Simulation summary

Q: What does r²SCAN+rVV10 give for Ba₂LaAlTe₅ (Cmc2₁, no. 36) (at 300 K)?
A: The third-order force as a percentage of the second-order force for classical thermal displacements is 21, the four-phonon percentage of the total scattering rate of heat-carrying phonons is 13 and the off-diagonal contribution to lattice thermal conductivity in percent is 8.

Q: What does r²SCAN+SOC give for Ca₂Pd₃O₈ (R-3m, no. 166) (remark: The undoped crystal's own electrons and holes change the coefficient by 10 μV/K or more up to 10¹⁹ per cm³ at 900 K, and the second set's often at heavier doping and lower temperature too. Those values, of which some even have their sign reversed, hang on the gap, and on giving electrons and holes the same relaxation time. r2SCAN usually makes a gap too narrow. HSE06 gives these bands a gap of 2.78 eV; The holes are so heavy that they may hop rather than move in bands, which the calculation assumes)?
A: The intrinsic Seebeck coefficient at 600 K with DOS scattering is -777 uV/K and the intrinsic Seebeck coefficient at 900 K with DOS scattering is -568 uV/K.